Calculated properties

formula	case	theory	remark	ΔE_seg from a substitutional site in bulk NiSi (negative = attractive) [eV]
Cl substituting for Si at the (101) twin boundary in MnP-type NiSi	substituting on the most open Si site, one solute atom per 1.01 nm²	r2SCAN	not checked against measurements	-0.63